{"formula": "unsupported 8-cation-layer slab model of the rutile (P42/mnm) GeO2 (100) surface", "case": "bare surfaces", "xc": "r2SCAN+rVV10", "remark": "not checked against measurements", "σ_surf along the 2.88 Å cell vector (tension-positive convention) [N/m]": 5.73, "surface stress τ transverse to the 2.88 Å unit-cell edge (τ > 0 tensile) [N/m]": -1.09, "surface shear stress magnitude along the 2.88 Å cell vector [N/m]": 0.00}